Simulation summary

Calculations on TiRh3Zn2 (space group Cmmm) with DFT (r2SCAN) yield a formation energy per atom of -0.74 eV atom⁻¹.

With r2SCAN+rVV10, we obtain for HfIn2I4Br2 (space group C2/m) a formation energy per atom of -0.95 eV atom⁻¹.

Calculations on PbPF7 (space group P-1) with r2SCAN+rVV10 yield a formation energy per atom of -2.82 eV atom⁻¹.

With DFT (r2SCAN), we obtain for La3RuAg (space group Pnma) a formation energy per atom of -0.32 eV atom⁻¹.